DFT results

- organosilicate glass (SiCOH) with two methyl groups to three Si (modelled as Si27C18O45H54), one CH4 molecule, at one cell's lowest site, centred 3.05 Å from the nearest atom of the undisturbed glass, closest contact H to H 2.53 Å: r²SCAN+rVV10 (remark: not checked against measurements; the glass is a bond-switching model) incorporation energy E_inc (free-gas reference, negative means bound) -0.28 eV, change in zero-point energy on dissolution 0.04 eV
- amorphous Ta2O5 network, one Ar atom, lowest-energy interstitial site of one cell, centre 2.59 Å from the nearest pristine host atom, shortest contact with the host Ar···O 2.76 Å: rev-vdW-DF2 on r²SCAN+rVV10 geometries (remark: not checked against measurements; a learned potential made the glass) incorporation energy E_inc (free-gas reference, negative means bound) 0.29 eV
- cubic AlRu in Pm-3m, Co-on-Ru substitution (Co(Ru)), chemical potentials bounded by the elemental phases or spontaneous vacancy formation, competing compounds not considered: RPBE on r²SCAN geometries (remark: not checked against measurements) solution energy of Co under Ru-rich conditions, relative to bulk Co 0.17 eV, solution energy of Co under Al-rich conditions, relative to bulk Co -1.09 eV
- cubic WN in Pm-3m, Li-on-W substitution (Li(W)), chemical potentials bounded by the elemental phases or spontaneous vacancy formation, competing compounds not considered: optB86b-vdW on r²SCAN geometries (remark: not checked against measurements) solution energy of Li under W-rich conditions, relative to bulk Li 1.60 eV, solution energy of Li under N-rich conditions, relative to bulk Li 0.52 eV